[GGA-PBEsol] BiCs₂Cl₅ in I4mm, neutral interstitial chlorine, pure-element reservoirs, 32-atom supercell: formation energy = -0.08 eV
[MACE-MPA-0 (machine-learned potential)] Ag3Cu7 in P4/mmm, (101) surface, 11.2 Å film: surface energy = 1.18 J/m2